crystal  space group  system  method  remark  Be–O nearest-neighbour bond length for charge +2 [Å]  magnitude of the Be displacement from its lattice site for defect charge +2 [Å]  Be–O nearest-neighbour bond length for charge +1 [Å]  magnitude of the Be displacement from its lattice site for defect charge +1 [Å]  Be–O nearest-neighbour bond length for charge -2 [Å]  magnitude of the Be displacement from its lattice site for defect charge -2 [Å]
ordered Hf0.5Zr0.5O2  P-1, #2  zirconium-site beryllium, an ordered alloy  DFT-HSE06  this charge state isn't settled  1.57  1.12  1.53  1.24  1.53  1.05